Computed values

Calculations on YAuP<sub>2</sub> in P4/nmm, #129 with r2SCAN yield an interband part of Im ε(ω) at a photon energy of 0.5 eV of 14, an interband part of Im ε(ω) at a photon energy of 0.75 eV of 25, an interband part of Im ε(ω) at a photon energy of 1 eV of 16, an interband part of Im ε(ω) at a photon energy of 1.25 eV of 14, an interband part of Im ε(ω) at a photon energy of 1.5 eV of 13 and an interband part of Im ε(ω) at a photon energy of 2 eV of 14.